Mg<sub>3</sub>Se<sub>2</sub>S (space group Cc, monoclinic) was studied in HSE06, where its computed min. direct gap equals 3.81 eV and its computed electronic band gap E<sub>g</sub> with SOC included equals 3.71 eV.

MgZnSe<sub>2</sub> (space group I-42d, tetragonal) was studied in HSE06, where its computed min. direct gap equals 3.01 eV and its computed electronic band gap E<sub>g</sub> with SOC included equals 2.88 eV.

Within HSE06, Ge<sub>3</sub>Te<sub>2</sub>Se (space group P-3m1, trigonal) is found to have a computed min. direct gap of 0.42 eV and a computed electronic band gap E<sub>g</sub> with SOC included of 0.27 eV.

Ta2VO6 (space group P42/mnm) was studied in r²SCAN, where its computed min. direct gap equals 0.53 eV and its computed electronic band gap E<sub>g</sub> with SOC included equals 0.51 eV.

Within HSE06, Ba<sub>2</sub>YPaO<sub>6</sub> (space group Fm-3m, cubic) is found to have a computed min. direct gap of 5.56 eV and a computed electronic band gap E<sub>g</sub> with SOC included of 5.22 eV.

Sc<sub>3</sub>AlO<sub>6</sub> (space group R-3, rhombohedral) was studied in r²SCAN, where its computed min. direct gap equals 5.04 eV.

Within HSE06, SrZrO3 (space group Pnma) is found to have a computed min. direct gap of 5.34 eV and a computed electronic band gap E<sub>g</sub> with SOC included of 5.31 eV.

Within HSE06, AlGeSe (space group R-3m, rhombohedral) is found to have a computed min. direct gap of 1.45 eV and a computed electronic band gap E<sub>g</sub> with SOC included of 1.27 eV.

GaSiO<sub>3</sub> (space group P-31m, trigonal) was studied in HSE06, where its computed min. direct gap equals 5.44 eV and its computed electronic band gap E<sub>g</sub> with SOC included equals 5.44 eV.

Within HSE06, Zn<sub>2</sub>SnS<sub>4</sub> (space group I-4, tetragonal) is found to have a computed min. direct gap of 2.58 eV and a computed electronic band gap E<sub>g</sub> with SOC included of 2.56 eV.

wurtzite ZnO (space group P63mc) was studied in HSE06, where its computed min. direct gap equals 2.53 eV. When it is measured, the band gap is 3.4 eV (wurtzite, 300 K).

chalcopyrite BeSiAs<sub>2</sub> was studied in HSE06, where its computed min. direct gap equals 1.64 eV and its computed electronic band gap E<sub>g</sub> with SOC included equals 1.54 eV.

Within HSE06, wurtzite ZnSe (space group P63mc) is found to have a computed min. direct gap of 2.46 eV and a computed electronic band gap E<sub>g</sub> with SOC included of 2.32 eV. As measured, ZnSe (P63mc) has a band gap of 2.8 eV (wurtzite, 300 K, direct) and a band gap of 2.8 eV (wurtzite).

Ca2(CO3)F2 (space group Pbcn) was studied in HSE06, where its computed min. direct gap equals 7.47 eV.

Within r2SCAN+rVV10, alpha-CsSO2F (space group Pnma) is found to have a computed min. direct gap of 4.94 eV.

Within HSE06, BaSiS<sub>3</sub> (space group P2<sub>1</sub>/c, monoclinic) is found to have a computed min. direct gap of 4.07 eV and a computed electronic band gap E<sub>g</sub> with SOC included of 3.91 eV.

Within HSE06, Hf3TiO8 (space group P-1) is found to have a computed min. direct gap of 4.66 eV and a computed electronic band gap E<sub>g</sub> with SOC included of 4.59 eV.

ZnAlAsS (space group R3m, rhombohedral) was studied in HSE06, where its computed min. direct gap equals 2.27 eV.

Within HSE06, SrGeSe2 (space group Pmc21) is found to have a computed min. direct gap of 1.21 eV and a computed electronic band gap E<sub>g</sub> with SOC included of 1.09 eV.

Within HSE06, ilmenite-type CuVO3 (space group R-3) is found to have a computed min. direct gap of 1.48 eV.

sodium trihydrogen selenite (space group P2<sub>1</sub>/c, monoclinic) was studied in HSE06, where its computed min. direct gap equals 5.96 eV and its computed electronic band gap E<sub>g</sub> with SOC included equals 5.76 eV. In the lab, NaH3Se2O6 (P21/c) shows an optical gap of 4.9 eV (single crystal, 298 K, approximate value, optical absorption edge).

Within r2SCAN+rVV10, rubidium fluorosulfite (space group P2<sub>1</sub>/m, monoclinic) is found to have a computed min. direct gap of 4.55 eV.

Li2HfF6 (space group P-31m) was studied in HSE06, where its computed min. direct gap equals 10.02 eV and its computed electronic band gap E<sub>g</sub> with SOC included equals 9.84 eV.

Within r²SCAN, scandium selenite (space group P6<sub>3</sub>/m, hexagonal) is found to have a computed min. direct gap of 4.62 eV.

Within HSE06, NaBeSb (space group P6<sub>3</sub>/mmc, hexagonal) is found to have a computed min. direct gap of 2.13 eV.

Within HSE06, Si<sub>2</sub>C<sub>2</sub>H<sub>3</sub>Cl<sub>5</sub> (space group P-1, triclinic) is found to have a computed min. direct gap of 6.47 eV.

Within HSE06, La<sub>3</sub>AsO<sub>6</sub> (space group Cmc2<sub>1</sub>, orthorhombic) is found to have a computed min. direct gap of 4.45 eV.

Within r²SCAN, NaCl-type barium oxide is found to have a computed min. direct gap of 2.38 eV. Experimentally, it has a smallest direct gap of 3.98 eV (NaCl type, single crystal, 2 K, direct gap at X point).

In<sub>3</sub>AlN<sub>4</sub> (space group Cm, monoclinic) was studied in HSE06, where its computed min. direct gap equals 1.41 eV and its computed electronic band gap E<sub>g</sub> with SOC included equals 1.41 eV.

Within HSE06, La2(CN2)3 (space group C2/c) is found to have a computed min. direct gap of 4.10 eV.